## MoSi₂ (molybdenum disilicide) (I4/mmm), cleavage fracture on a (001) plane decorated with O_Si substitutional defects, C11b structure, 2.44 O per nm² or 1 per 4 primitive cells of the plane, neutral cell, cut between atomic planes 1.33 Å apart, with Si outermost on both sides
DFT (r2SCAN) results
remark: not checked against measurements
change in rigid work of separation per O atom relative to the pure crystal: -2.21 eV
theoretical cohesive strength for rigid-block separation: 29.9 GPa
relative change in cohesive strength (peak traction) vs. the pure crystal: -15.4 %